Computed values

crystal & system & method & remark & result \\
\hline
amorphous indium gallium zinc oxide with an atomic ratio of In:Ga:Zn = 2:3:1 & O atom (bonded to 1 In, 1 Ga and 1 Zn; 3.75 Å from the defect) at an O vacancy holding two H (charge +2; as one H on metal and a hydroxyl; the missing O was bonded to 1 In and 2 Ga; nearest metals Ga at 1.9 Å, In at 2.1 Å, Ga at 2.5 Å, In at 3.1 Å and Ga at 3.5 Å) & r²SCAN & not checked against measurements; a learned potential made the glass; without the cell's charged background, about 0.2 eV higher per unit of positive charge; with the core hole its sign may differ & initial-state O 1s binding-energy shift (relative to its element's mean in the defect-free film) -0.09 eV; initial-state O 1s binding-energy shift (relative to the same atom without the defect) 0.15 eV \\
amorphous In-Ga-Zn oxide (In:Ga:Zn = 4:1:1) & O atom (bonded to 1 In, 1 Ga and 2 Zn; 3.08 Å from the defect) at an O vacancy with one H 3.7 Å away (charge -1; as H on metal; the missing O was bonded to 4 In; the metals nearest to the vacant site are Ga at 1.7 Å, In at 1.7 Å, In at 1.8 Å, In at 3.2 Å and Zn at 3.6 Å) & r²SCAN & not checked against measurements; a learned potential made the glass; it may ionize in a larger cell; metals trap two of the electrons, and in HSE06 such forms are almost never as stable as charge +1; without the cell's charged background, about 0.2 eV higher per unit of positive charge; with the core hole its sign may differ & initial-state O 1s binding-energy shift (relative to its element's mean in the defect-free film) 0.04 eV; initial-state O 1s binding-energy shift (relative to the same atom without the defect) 0.08 eV \\
In-Ga-O in the amorphous phase (In:Ga at. ratio 1:2) & O atom (bonded to 1 In and 3 Ga; to 1 In and 2 Ga without the defect; 3.28 Å from the defect) at an O vacancy holding two H (charge +2; as one H on metal and a hydroxyl; the missing O was bonded to 2 In and 1 Ga; nearest metals Ga at 1.9 Å, In at 2.3 Å, In at 2.4 Å, In at 3.4 Å and Ga at 3.5 Å) & r²SCAN & not checked against measurements; a learned potential made the glass; includes a lasting rearrangement of the glass; without the cell's charged background, about 0.2 eV higher per unit of positive charge; with the core hole its sign may differ & initial-state O 1s binding-energy shift (relative to its element's mean in the defect-free film) 0.04 eV; initial-state O 1s binding-energy shift (relative to the same atom without the defect) 0.09 eV \\
Ga-Zn-O in the amorphous phase (Ga:Zn at. ratio 5:1) & O atom (bonded to 2 Ga and 1 Zn; 2.37 Å from the defect) at an O vacancy (charge +2; the missing O was bonded to 3 Ga; nearest metals Ga at 1.8 Å, Ga at 2.4 Å, Ga at 2.6 Å, Ga at 2.9 Å and Ga at 3.3 Å) & r²SCAN & not checked against measurements; a learned potential made the glass; includes a lasting rearrangement of the glass; without the cell's charged background, about 0.2 eV higher per unit of positive charge; with the core hole its sign may differ & initial-state O 1s binding-energy shift (relative to its element's mean in the defect-free film) 0.07 eV; initial-state O 1s binding-energy shift (relative to the same atom without the defect) 0.28 eV \\
In-Ga-O in the amorphous phase (In:Ga at. ratio 2:1) & O atom (bonded to 3 In; 2.95 Å from the defect) at an O vacancy holding two H (charge 0; as two H on metals; the missing O was bonded to 1 In and 2 Ga; nearest metals Ga at 2.0 Å, Ga at 2.1 Å, In at 2.4 Å, In at 2.9 Å and Ga at 3.6 Å) & r²SCAN & not checked against measurements; a learned potential made the glass; with the core hole its sign may differ & initial-state O 1s binding-energy shift (relative to its element's mean in the defect-free film) 0.16 eV; initial-state O 1s binding-energy shift (relative to the same atom without the defect) -0.05 eV \\
In-Ga-O in the amorphous phase (In:Ga at. ratio 3:1) & O atom (bonded to 3 In; 1.70 Å from the defect) at interstitial H (charge -1; as a hydroxyl; nearest metals In at 2.6 Å, In at 2.6 Å, In at 3.0 Å, In at 3.0 Å and Ga at 3.2 Å) & r²SCAN & not checked against measurements; a learned potential made the glass; it may ionize in a larger cell; metals trap two of the electrons, and in HSE06 such forms are almost never as stable as charge +1; includes a lasting rearrangement of the glass; without the cell's charged background, about 0.2 eV higher per unit of positive charge; with the core hole its sign may differ & initial-state O 1s binding-energy shift (relative to its element's mean in the defect-free film) 0.26 eV; initial-state O 1s binding-energy shift (relative to the same atom without the defect) 0.43 eV \\
amorphous In-Zn oxide (In:Zn = 1:2) & O atom (bonded to 4 Zn; 3.12 Å from the defect) at an O vacancy holding one H (charge -1; as H on metal; the missing O was bonded to 4 Zn; nearest metals Zn at 1.7 Å, Zn at 1.8 Å, Zn at 2.3 Å, Zn at 3.2 Å and Zn at 3.4 Å) & r²SCAN & not checked against measurements; a learned potential made the glass; it may ionize in a larger cell; metals trap two of the electrons, and in HSE06 such forms are almost never as stable as charge +1; includes a lasting rearrangement of the glass; without the cell's charged background, about 0.2 eV higher per unit of positive charge; with the core hole its sign may differ & initial-state O 1s binding-energy shift (relative to its element's mean in the defect-free film) -0.02 eV; initial-state O 1s binding-energy shift (relative to the same atom without the defect) 0.05 eV \\
amorphous indium gallium zinc oxide with an atomic ratio of In:Ga:Zn = 1:2:1 & O atom (bonded to 2 Ga and 1 Zn; 2.88 Å from the defect) at an O vacancy (charge 0; the missing O was bonded to 1 In and 2 Ga; nearest metals Ga at 1.6 Å, Ga at 1.6 Å, In at 2.9 Å, Ga at 3.1 Å and Zn at 3.1 Å) & r²SCAN & not checked against measurements; a learned potential made the glass; with the core hole its sign may differ & initial-state O 1s binding-energy shift (relative to its element's mean in the defect-free film) -0.22 eV; initial-state O 1s binding-energy shift (relative to the same atom without the defect) -0.18 eV \\
amorphous In-Ga-Zn oxide (In:Ga:Zn = 1:3:6) & O atom (bonded to 1 In, 2 Ga and 1 Zn; 3.01 Å from the defect) at an O vacancy holding one H (charge +1; as H on metal; the missing O was bonded to 2 Ga and 2 Zn; nearest metals Zn at 1.8 Å, Ga at 1.9 Å, Ga at 2.4 Å, Zn at 2.4 Å and Ga at 3.5 Å) & r²SCAN & not checked against measurements; a learned potential made the glass; without the cell's charged background, about 0.2 eV higher per unit of positive charge; with the core hole its sign may differ & initial-state O 1s binding-energy shift (relative to its element's mean in the defect-free film) 0.97 eV; initial-state O 1s binding-energy shift (relative to the same atom without the defect) 0.06 eV \\
In-Zn-O in the amorphous phase (In:Zn at. ratio 1:5) & O atom (bonded to 2 In and 2 Zn; 3.79 Å from the defect) at an O vacancy holding one H (charge +1; as H on metal; the missing O was bonded to 1 In and 3 Zn; nearest metals Zn at 2.0 Å, Zn at 2.2 Å, In at 2.6 Å, Zn at 2.7 Å and Zn at 3.2 Å) & r²SCAN & not checked against measurements; a learned potential made the glass; without the cell's charged background, about 0.2 eV higher per unit of positive charge; with the core hole its sign may differ & initial-state O 1s binding-energy shift (relative to its element's mean in the defect-free film) 0.41 eV; initial-state O 1s binding-energy shift (relative to the same atom without the defect) 0.26 eV \\
In-Zn-O in the amorphous phase (In:Zn at. ratio 1:3) & O atom (bonded to 2 In and 2 Zn; 2.35 Å from the defect) at interstitial H (charge -1; as a hydroxyl; nearest metals Zn at 2.5 Å, In at 2.5 Å, Zn at 2.6 Å, In at 2.7 Å and Zn at 2.7 Å) & r²SCAN & not checked against measurements; a learned potential made the glass; it may ionize in a larger cell; metals trap two of the electrons, and in HSE06 such forms are almost never as stable as charge +1; without the cell's charged background, about 0.2 eV higher per unit of positive charge; with the core hole its sign may differ & initial-state O 1s binding-energy shift (relative to its element's mean in the defect-free film) 0.09 eV; initial-state O 1s binding-energy shift (relative to the same atom without the defect) 0.33 eV \\
amorphous indium gallium zinc oxide with an atomic ratio of In:Ga:Zn = 3:1:1 & O atom (bonded to 4 In; 2.92 Å from the defect) at interstitial H (charge -1; as H on metal; nearest metals In at 1.8 Å, In at 2.3 Å, In at 2.7 Å, In at 3.0 Å and Ga at 3.2 Å) & r²SCAN & not checked against measurements; a learned potential made the glass; usually not the lowest form at this charge; without the cell's charged background, about 0.2 eV higher per unit of positive charge; with the core hole its sign may differ & initial-state O 1s binding-energy shift (relative to its element's mean in the defect-free film) 0.24 eV; initial-state O 1s binding-energy shift (relative to the same atom without the defect) -0.04 eV \\
amorphous In2O3 & interstitial H (charge -1) & r²SCAN & not checked against measurements; a learned potential made the glass; without the cell's charged background, about 0.2 eV higher per unit of positive charge; with the core hole its sign may differ; some sites aren't minima in HSE06; some sites include a lasting rearrangement of the glass; most sites probably have a lower form & initial-state O 1s binding-energy shift (averaged over the O within 4 Å of the defect, relative to the same atoms without it, mean over 28 sites) -0.09 eV; initial-state O 1s binding-energy shift (averaged over the O within 4 Å of the defect, relative to the same atoms without it, lowest of 28 sites) -0.22 eV; initial-state O 1s binding-energy shift (averaged over the O within 4 Å of the defect, relative to the same atoms without it, highest of 28 sites) 0.02 eV \\
Ga-Zn-O in the amorphous phase (Ga:Zn at. ratio 2:1) & O atom (bonded to 2 Ga and 1 Zn; 2.62 Å from the defect) at an O vacancy holding one H (charge +1; as H on metal; the missing O was bonded to 2 Ga and 1 Zn; nearest metals Ga at 1.6 Å, Zn at 2.4 Å, Ga at 2.4 Å, Ga at 3.1 Å and Ga at 3.1 Å) & r²SCAN & not checked against measurements; a learned potential made the glass; without the cell's charged background, about 0.2 eV higher per unit of positive charge; with the core hole its sign may differ & initial-state O 1s binding-energy shift (relative to its element's mean in the defect-free film) -0.21 eV; initial-state O 1s binding-energy shift (relative to the same atom without the defect) 0.04 eV \\
amorphous In-Ga oxide (In:Ga = 1:1) & O atom (bonded to 3 In and 1 Ga; 2.46 Å from the defect) at an O vacancy (charge 0; the missing O was bonded to 3 In and 1 Ga; nearest metals Ga at 1.6 Å, In at 2.1 Å, In at 2.3 Å, In at 2.6 Å and In at 3.2 Å) & r²SCAN & not checked against measurements; a learned potential made the glass; with the core hole its sign may differ & initial-state O 1s binding-energy shift (relative to its element's mean in the defect-free film) 0.19 eV; initial-state O 1s binding-energy shift (relative to the same atom without the defect) 0.10 eV \\
In-Zn-O in the amorphous phase (In:Zn at. ratio 5:1) & O atom (bonded to 4 In; 2.85 Å from the defect) at an O vacancy (charge +2; the missing O was bonded to 3 In; nearest metals In at 1.9 Å, In at 2.1 Å, In at 3.0 Å, In at 3.6 Å and In at 3.7 Å) & r²SCAN & not checked against measurements; a learned potential made the glass; includes a lasting rearrangement of the glass; without the cell's charged background, about 0.2 eV higher per unit of positive charge; with the core hole its sign may differ & initial-state O 1s binding-energy shift (relative to its element's mean in the defect-free film) 0.34 eV; initial-state O 1s binding-energy shift (relative to the same atom without the defect) 0.12 eV \\
amorphous Ga-Zn oxide (Ga:Zn = 1:1) & O atom (bonded to 1 Ga and 2 Zn; 3.44 Å from the defect) at an O vacancy (charge +2; the missing O was bonded to 2 Ga and 1 Zn; nearest metals Zn at 2.5 Å, Ga at 2.9 Å, Ga at 2.9 Å, Zn at 2.9 Å and Ga at 3.1 Å) & r²SCAN & not checked against measurements; a learned potential made the glass; includes a lasting rearrangement of the glass; without the cell's charged background, about 0.2 eV higher per unit of positive charge; with the core hole its sign may differ & initial-state O 1s binding-energy shift (relative to its element's mean in the defect-free film) -0.69 eV; initial-state O 1s binding-energy shift (relative to the same atom without the defect) 0.05 eV \\
In-Zn-O in the amorphous phase (In:Zn at. ratio 2:1) & O atom (bonded to 2 In and 1 Zn; 3.98 Å from the defect) at interstitial H (charge -1; as a hydroxyl; nearest metals In at 2.4 Å, In at 2.7 Å, In at 2.7 Å, In at 3.3 Å and In at 3.4 Å) & r²SCAN & not checked against measurements; a learned potential made the glass; it may ionize in a larger cell; metals trap two of the electrons, and in HSE06 such forms are almost never as stable as charge +1; without the cell's charged background, about 0.2 eV higher per unit of positive charge; with the core hole its sign may differ & initial-state O 1s binding-energy shift (relative to its element's mean in the defect-free film) -0.28 eV; initial-state O 1s binding-energy shift (relative to the same atom without the defect) 0.32 eV \\
amorphous indium gallium zinc oxide with an atomic ratio of In:Ga:Zn = 3:2:1 & O atom (bonded to 1 In and 2 Ga; to 1 In, 2 Ga and 1 Zn without the defect; 3.58 Å from the defect) at an O vacancy (charge +2; the missing O was bonded to 1 In and 2 Ga; nearest metals In at 2.2 Å, Ga at 2.4 Å, Ga at 3.2 Å, In at 3.7 Å and Ga at 3.8 Å) & r²SCAN & not checked against measurements; a learned potential made the glass; without the cell's charged background, about 0.2 eV higher per unit of positive charge; with the core hole its sign may differ & initial-state O 1s binding-energy shift (relative to its element's mean in the defect-free film) 0.29 eV; initial-state O 1s binding-energy shift (relative to the same atom without the defect) -0.34 eV \\
amorphous indium gallium zinc oxide with an atomic ratio of In:Ga:Zn = 1:1:2 & O atom (bonded to 1 In, 1 Ga and 1 Zn; 3.33 Å from the defect) at an O vacancy holding one H (charge -1; as H on metal; the missing O was bonded to 1 In, 1 Ga and 2 Zn; nearest metals In at 1.7 Å, Zn at 2.1 Å, Zn at 2.2 Å, Ga at 2.6 Å and Ga at 3.5 Å) & r²SCAN & not checked against measurements; a learned potential made the glass; metals trap two of the electrons, and in HSE06 such forms are almost never as stable as charge +1; without the cell's charged background, about 0.2 eV higher per unit of positive charge; with the core hole its sign may differ & initial-state O 1s binding-energy shift (relative to its element's mean in the defect-free film) -0.28 eV; initial-state O 1s binding-energy shift (relative to the same atom without the defect) -0.02 eV \\
amorphous indium gallium zinc oxide with an atomic ratio of In:Ga:Zn = 1:3:2 & O atom (bonded to 1 In and 2 Ga; 3.86 Å from the defect) at interstitial H (charge -1; as a hydroxyl; nearest metals Zn at 2.4 Å, Zn at 2.4 Å, Zn at 2.4 Å, Ga at 2.6 Å and In at 2.7 Å) & r²SCAN & not checked against measurements; a learned potential made the glass; metals trap two of the electrons, and in HSE06 such forms are almost never as stable as charge +1; includes a lasting rearrangement of the glass; without the cell's charged background, about 0.2 eV higher per unit of positive charge; with the core hole its sign may differ & initial-state O 1s binding-energy shift (relative to its element's mean in the defect-free film) 0.15 eV; initial-state O 1s binding-energy shift (relative to the same atom without the defect) -0.34 eV \\
amorphous indium gallium zinc oxide with an atomic ratio of In:Ga:Zn = 1:4:1 & O atom (bonded to 1 In and 2 Ga; to 1 In and 3 Ga without the defect; 3.07 Å from the defect) at an O vacancy holding one H (charge -1; as H on metal; the missing O was bonded to 1 In, 1 Ga and 1 Zn; nearest metals Ga at 1.7 Å, In at 2.0 Å, Zn at 2.2 Å, Ga at 3.2 Å and Ga at 3.7 Å) & r²SCAN & not checked against measurements; a learned potential made the glass; metals trap two of the electrons, and in HSE06 such forms are almost never as stable as charge +1; without the cell's charged background, about 0.2 eV higher per unit of positive charge; with the core hole its sign may differ & initial-state O 1s binding-energy shift (relative to its element's mean in the defect-free film) 0.44 eV; initial-state O 1s binding-energy shift (relative to the same atom without the defect) 0.25 eV \\
amorphous Ga-Zn oxide (Ga:Zn = 1:2) & O atom (bonded to 4 Zn; 3.83 Å from the defect) at interstitial H (charge +1; as a hydroxyl; nearest metals Ga at 2.4 Å, Zn at 2.4 Å, Zn at 2.5 Å, Zn at 2.9 Å and Zn at 3.0 Å) & r²SCAN & not checked against measurements; a learned potential made the glass; includes a lasting rearrangement of the glass; without the cell's charged background, about 0.2 eV higher per unit of positive charge; with the core hole its sign may differ & initial-state O 1s binding-energy shift (relative to its element's mean in the defect-free film) -0.48 eV; initial-state O 1s binding-energy shift (relative to the same atom without the defect) 0.22 eV \\
In-Ga-O in the amorphous phase (In:Ga at. ratio 1:5) & O atom (bonded to 2 In and 1 Ga; 2.52 Å from the defect) at interstitial H (charge +1; as a hydroxyl; nearest metals Ga at 2.4 Å, In at 2.6 Å, Ga at 2.7 Å, Ga at 2.9 Å and Ga at 3.0 Å) & r²SCAN & not checked against measurements; a learned potential made the glass; without the cell's charged background, about 0.2 eV higher per unit of positive charge; with the core hole its sign may differ & initial-state O 1s binding-energy shift (relative to its element's mean in the defect-free film) -0.44 eV; initial-state O 1s binding-energy shift (relative to the same atom without the defect) 0.00 eV \\
In-Zn-O in the amorphous phase (In:Zn at. ratio 1:1) & O atom (bonded to 2 In and 2 Zn; 3.37 Å from the defect) at an O vacancy (charge +2; the missing O was bonded to 1 In and 2 Zn; nearest metals Zn at 2.0 Å, In at 2.1 Å, Zn at 2.4 Å, Zn at 3.4 Å and Zn at 3.4 Å) & r²SCAN & not checked against measurements; a learned potential made the glass; includes a lasting rearrangement of the glass; without the cell's charged background, about 0.2 eV higher per unit of positive charge; with the core hole its sign may differ & initial-state O 1s binding-energy shift (relative to its element's mean in the defect-free film) 0.35 eV; initial-state O 1s binding-energy shift (relative to the same atom without the defect) 0.22 eV \\
amorphous indium gallium zinc oxide with an atomic ratio of In:Ga:Zn = 10:1:1 & O atom (bonded to 4 In; 2.56 Å from the defect) at interstitial H (charge -1; as H on metal; nearest metals Ga at 1.6 Å, In at 2.9 Å, In at 3.1 Å, Zn at 3.2 Å and In at 3.3 Å) & r²SCAN & not checked against measurements; a learned potential made the glass; the structure isn't a minimum in HSE06; usually not the lowest form at this charge; without the cell's charged background, about 0.2 eV higher per unit of positive charge; with the core hole its sign may differ & initial-state O 1s binding-energy shift (relative to its element's mean in the defect-free film) 0.48 eV; initial-state O 1s binding-energy shift (relative to the same atom without the defect) -0.01 eV \\
amorphous indium gallium zinc oxide with an atomic ratio of In:Ga:Zn = 2:1:3 & O atom (bonded to 1 In, 1 Ga and 2 Zn; 2.60 Å from the defect) at interstitial H (charge +1; as a hydroxyl; nearest metals Ga at 2.4 Å, Zn at 2.6 Å, Zn at 2.7 Å, In at 2.7 Å and Ga at 3.0 Å) & r²SCAN & not checked against measurements; a learned potential made the glass; without the cell's charged background, about 0.2 eV higher per unit of positive charge; with the core hole its sign may differ & initial-state O 1s binding-energy shift (relative to its element's mean in the defect-free film) 0.27 eV; initial-state O 1s binding-energy shift (relative to the same atom without the defect) 0.09 eV \\
amorphous In-Ga-Zn oxide (In:Ga:Zn = 2:1:1) & O atom (bonded to 2 In and 1 Zn; to 3 In and 1 Zn without the defect; 3.37 Å from the defect) at an O vacancy (charge +2; the missing O was bonded to 1 In and 2 Ga; nearest metals Ga at 1.7 Å, Ga at 2.2 Å, In at 2.3 Å, Zn at 3.1 Å and In at 3.3 Å) & r²SCAN & not checked against measurements; a learned potential made the glass; includes a lasting rearrangement of the glass; without the cell's charged background, about 0.2 eV higher per unit of positive charge; with the core hole its sign may differ & initial-state O 1s binding-energy shift (relative to its element's mean in the defect-free film) -0.12 eV; initial-state O 1s binding-energy shift (relative to the same atom without the defect) -0.26 eV \\
amorphous indium gallium zinc oxide with an atomic ratio of In:Ga:Zn = 4:2:3 & O atom (bonded to 3 In and 1 Zn; 3.07 Å from the defect) at an O vacancy holding one H (charge -1; as H on metal; the missing O was bonded to 1 In, 1 Ga and 2 Zn; nearest metals Zn at 1.6 Å, Ga at 1.7 Å, Zn at 2.0 Å, In at 2.6 Å and Zn at 3.2 Å) & r²SCAN & not checked against measurements; a learned potential made the glass; it may ionize in a larger cell; metals trap two of the electrons, and in HSE06 such forms are almost never as stable as charge +1; without the cell's charged background, about 0.2 eV higher per unit of positive charge; with the core hole its sign may differ & initial-state O 1s binding-energy shift (relative to its element's mean in the defect-free film) -0.49 eV; initial-state O 1s binding-energy shift (relative to the same atom without the defect) -0.14 eV \\